amorphous ternary oxide containing indium and gallium in a mole ratio of 1 to 5, O atom (bonded to 1 In and 2 Ga; 2.27 Å from the defect) at an O vacancy holding two H (charge +2; as one H on metal and a hydroxyl; the missing O was bonded to 3 Ga; nearest metals Ga at 1.9 Å, Ga at 2.2 Å, Ga at 2.3 Å, In at 3.5 Å and Ga at 3.7 Å)
functional: r2SCAN
remark: such values missed their lab check; a learned potential made the glass
oxygen-17 quadrupolar coupling C_Q: 5.67 MHz
EFG tensor asymmetry: 0.47

a-InGaZnO (In:Ga:Zn = 2:1:2), O atom (bonded to 1 In, 1 Ga and 1 Zn; 3.96 Å from the defect) at interstitial H (charge +1; as a hydroxyl; nearest metals Zn at 2.4 Å, Zn at 2.5 Å, Zn at 2.5 Å, In at 2.6 Å and In at 3.0 Å)
functional: HSE06 on r²SCAN geometries
remark: such values missed their lab check; a learned potential made the glass; includes a lasting rearrangement of the glass
oxygen-17 quadrupolar coupling C_Q: 5.15 MHz

amorphous ternary oxide containing indium and zinc in a mole ratio of 1 to 3, O atom (bonded to 1 In and 3 Zn; 3.52 Å from the defect) at an O vacancy with one H 3.5 Å away (charge -1; as H on metal; the missing O was bonded to 1 In and 3 Zn; the metals nearest to the vacant site are Zn at 1.5 Å, Zn at 2.0 Å, Zn at 2.1 Å, In at 2.1 Å and In at 3.5 Å)
functional: HSE06 on r²SCAN geometries
remark: such values missed their lab check; a learned potential made the glass; it may ionize in a larger cell; metals trap two of the electrons, and in HSE06 such forms are almost never as stable as charge +1
oxygen-17 quadrupolar coupling C_Q: -1.38 MHz

amorphous In2O3, O atom (bonded to 4 In at 2.09 to 2.30 Å), no defects, quench #5
functional: r²SCAN with semicore states
remark: such values missed their lab check; a learned potential made the glass
oxygen-17 quadrupolar coupling C_Q: 1.50 MHz

amorphous ternary oxide containing indium and gallium in a mole ratio of 2 to 1, O atom (bonded to 3 In and 1 Ga; 2.35 Å from the defect) at an O vacancy (charge +2; the missing O was bonded to 2 In and 2 Ga; nearest metals In at 2.1 Å, Ga at 2.2 Å, In at 2.2 Å, Ga at 2.5 Å and Ga at 3.7 Å)
functional: HSE06 on r²SCAN geometries
remark: such values missed their lab check; a learned potential made the glass
oxygen-17 quadrupolar coupling C_Q: 3.94 MHz

a-InGaZnO (In:Ga:Zn = 2:3:1), O atom (bonded to 1 In and 2 Ga; 3.28 Å from the defect) at interstitial H (charge +1; as a hydroxyl; nearest metals Zn at 2.5 Å, Ga at 2.6 Å, In at 2.6 Å, In at 2.7 Å and In at 2.7 Å)
functional: r2SCAN
remark: such values missed their lab check; a learned potential made the glass; the sign means little, as η is near 1
oxygen-17 quadrupolar coupling C_Q: -5.37 MHz
EFG tensor asymmetry: 0.93

a-InGaZnO4 (cooling rate 270 K/ps), O atom (bonded to 2 In and 1 Ga; to 2 In, 1 Ga and 1 Zn without the defect; 3.22 Å from the defect) at an O vacancy with one H 4.6 Å away (charge +1; as H on metal; the missing O was bonded to 1 In and 3 Zn; the metals nearest to the vacant site are Zn at 1.9 Å, Zn at 2.3 Å, In at 2.6 Å, Zn at 2.9 Å and Ga at 3.2 Å)
functional: LAK on r²SCAN geometries
remark: such values missed their lab check; a learned potential made the glass; includes a lasting rearrangement of the glass
oxygen-17 quadrupolar coupling C_Q: 2.29 MHz

a-InGaZnO (In:Ga:Zn = 1:2:1), O atom (bonded to 3 Ga; 2.45 Å from the defect) at an O vacancy (charge +2; the missing O was bonded to 1 In and 3 Ga; nearest metals In at 2.0 Å, Ga at 2.3 Å, Ga at 2.3 Å, Ga at 2.6 Å and Ga at 3.4 Å)
functional: LAK on r²SCAN geometries
remark: such values missed their lab check; a learned potential made the glass; includes a lasting rearrangement of the glass
oxygen-17 quadrupolar coupling C_Q: 5.44 MHz

a-InGaZnO (In:Ga:Zn = 1:3:2), O atom (bonded to 1 In and 3 Zn; 3.14 Å from the defect) at an O vacancy (charge 0; the missing O was bonded to 1 In, 2 Ga and 1 Zn; nearest metals In at 1.6 Å, Ga at 2.0 Å, Zn at 2.1 Å, Ga at 2.2 Å and Zn at 3.6 Å)
functional: LAK on r²SCAN geometries
remark: such values missed their lab check; a learned potential made the glass
oxygen-17 quadrupolar coupling C_Q: -1.48 MHz

amorphous Ga-Zn oxide (Ga:Zn = 1:2), O atom (bonded to 4 Zn at 1.94 to 2.23 Å), defect-free, quenched sample 4
functional: r²SCAN with semicore states
remark: such values missed their lab check; a learned potential made the glass; the sign means little, as η is near 1
oxygen-17 quadrupolar coupling C_Q: -0.61 MHz

amorphous Ga2O3, O atom (bonded to 3 Ga; to 2 Ga without the defect; 2.47 Å from the defect) at interstitial H (charge -1; as H on metal; nearest metals Ga at 1.7 Å, Ga at 1.8 Å, Ga at 2.6 Å, Ga at 2.9 Å and Ga at 3.2 Å)
functional: HSE06 on r²SCAN geometries
remark: such values missed their lab check; a learned potential made the glass; usually not the lowest form at this charge; the sign means little, as η is near 1
oxygen-17 quadrupolar coupling C_Q: -5.04 MHz

amorphous In-Zn oxide (In:Zn = 2:1), O atom (bonded to 2 In and 2 Zn; 3.09 Å from the defect) at interstitial H (charge -1; as H on metal; nearest metals In at 2.0 Å, In at 2.1 Å, In at 2.8 Å, In at 3.0 Å and Zn at 3.0 Å)
functional: HSE06 on r²SCAN geometries
remark: such values missed their lab check; a learned potential made the glass; usually not the lowest form at this charge; includes a lasting rearrangement of the glass
oxygen-17 quadrupolar coupling C_Q: 2.34 MHz